LaCrTeO6 [P-31c]
functional: PBEsol
heat of formation: -2.17 eV per atom

CuCoFeF6 [P321]
functional: PBE+U
heat of formation: -2.24 eV per atom

ordered Ge1.5Si1.5N4 [P-6]
functional: PET-OMat-S (machine-learned potential)
heat of formation: -0.62 eV per atom

AuCuSn2 [P-31m]
functional: PBE
heat of formation: -0.06 eV per atom

InGaAs2 [P3m1]
functional: PBEsol
heat of formation: -0.21 eV per atom

W3MoO12 [I4mm]
functional: PBEsol
heat of formation: -2.15 eV per atom

TaCu [Pm-3m]
functional: PET-OMat-S (machine-learned potential)
heat of formation: 0.19 eV per atom

Au2ZnSnS4 [I-42m]
functional: BLYP
remark: doubtful: it includes the strain energy of another functional's geometry
heat of formation: -0.22 eV per atom

theta-dinickel silicide [P63/mmc]
functional: r²SCAN
remark: doubtful: it includes the strain energy of another functional's geometry
heat of formation: -0.49 eV per atom
lab value: Ni2Si (Pnma): formation enthalpy = -140.7 kJ/mol (298 K)

NiZn [R-3m], started as C2/m
functional: r²SCAN
remark: doubtful: it includes the strain energy of another functional's geometry
heat of formation: -0.12 eV per atom

CaSnHfTiO6 [F-43m]
functional: PBEsol
heat of formation: -2.85 eV per atom

titanium aluminum carbide 312 [P63/mmc]
functional: PET-OMat-S (machine-learned potential)
heat of formation: -0.81 eV per atom

ZrVN2 [P-6m2]
functional: MACE-MPA-0 (machine-learned potential)
heat of formation: -1.26 eV per atom

PbCaTi2O6 [P4/mmm]
functional: PBEsol
heat of formation: -2.80 eV per atom

PbGeSi14 [P-42m]
functional: PBE
heat of formation: 0.09 eV per atom

SnGeSi2O8 [Pm]
functional: rSCAN
remark: doubtful: it includes the strain energy of another functional's geometry
heat of formation: -2.30 eV per atom